Computed values

near-interface Si dangling bond backed by three Si, HfO2 on Si(001), 0.6 Å into the Si from interface 1, the upper (001) face of Si against HfO2, total charge 0, reaction: Si-H + HF → Si-F + H2 / r2SCAN+rVV10 (remark: one path at one site in one model; not checked against measurements) / energy of the initial state with respect to a lone neutral passivated site and a free HF molecule -0.16 eV / ΔETS relative to a lone neutral passivated DB and HF gas 1.02 eV / ΔE of the final state (reference: passivated site alone at q = 0 and free HF) -0.56 eV / ΔE_rxn (separated reactants → separated products) -0.88 eV
SiO2 layer on Si(001) (model no. 3), Si dangling bond (backed by three Si, a centre of the Pb family) near the interface, 0.9 Å into the Si from interface 1, total charge 0, reaction: Si-H + HF → Si-F + H2 / HISS (remark: one path at one site in one model; not checked against measurements) / energy of the initial state with respect to a lone neutral passivated site and a free HF molecule -0.20 eV / ΔETS relative to a lone neutral passivated DB and HF gas 1.57 eV / ΔE_rxn (separated reactants → separated products) -0.79 eV